DFT results

We ran HISS on silicon at the nitrogen position (SiN) (site 1 of 4) in monoclinic ordered In0.25Al0.75N (P21) (1-in-16 replacement) (remark: doubtful) and found that its theoretical widest gap near the Fermi level is 1.550 eV.
We ran HSE06 on potassium at the cesium position (KCs) in hexagonal At3CaCs (P63/mmc) (1-in-6 replacement) and found that its theoretical widest gap near the Fermi level is 3.500 eV and its theoretical gap between filled and empty levels is 3.500 eV.
We ran HSE06 on Ge substituting for Ta in wolframite InTaO4 (P2/c) (1 in 4) and found that its theoretical widest gap near the Fermi level is 3.717 eV, its theoretical gap between filled and empty levels is 0.638 eV, its net spin moment of the cell is 1 μB and its largest spin moment on one atom is 0.369 μB.
We ran HSE06 on selenium at the phosphorus position (SeP) (next to 4 In) in tetragonal ordered In0.8Al0.2P0.8Sb0.2 (I-4m2) (1-in-12 replacement) and found that its theoretical widest gap near the Fermi level is 0.705 eV and its theoretical gap between filled and empty levels is 0.000 eV.
When gallium at the germanium position (GaGe) in orthorhombic magnesium orthogermanate (Mg2GeO4) (Imma) (1-in-4 replacement) is calculated with r2SCAN+D3(BJ), the theoretical widest gap near the Fermi level is 3.816 eV and the theoretical gap between filled and empty levels is 0.000 eV. As measured, Mg2GeO4 (spinel, Fd-3m) has an optical gap of 5.1 eV (film, spectroscopic ellipsometry).
We ran vdW-DF2 on zirconium at the titanium position (ZrTi) in orthorhombic O6PbSnTi2 (Amm2) (1-in-8 replacement) and found that its theoretical widest gap near the Fermi level is 1.538 eV and its theoretical gap between filled and empty levels is 1.538 eV.
We ran LDA on a neutral Se vacancy (site 2 of 4) in Pb6SSe4Te (P1) (36-atom cell) and found that its theoretical widest gap near the Fermi level is 0.271 eV and its theoretical gap between filled and empty levels is 0.271 eV.
When orthorhombic AgCu2PS4 (Pmn21) is calculated with HSE06, the theoretical widest gap near the Fermi level is 2.480 eV and the theoretical gap between filled and empty levels is 2.480 eV.
We ran DD-r2SCANH on Al2S3 (R-3) and found that its theoretical widest gap near the Fermi level is 3.720 eV and its theoretical gap between filled and empty levels is 3.720 eV. As measured, Al2S3 (P61) has a band gap of 4.1 eV.
When Li3IrO4 (P-1) is calculated with M06-SX (remark: doubtful), the theoretical widest gap near the Fermi level is 2.623 eV.
We ran HSE06 on neutral phosphorus on the aluminum site (PAl) (site 1 of 6) in trigonal Al3NP2 (P3m1) (48 atoms per supercell) and found that its theoretical widest gap near the Fermi level is 0.229 eV and its theoretical gap between filled and empty levels is 0.000 eV.
We ran HSE06 on orthorhombic CdCs2S2 (Ibam) and found that its theoretical widest gap near the Fermi level is 3.268 eV and its theoretical gap between filled and empty levels is 3.268 eV.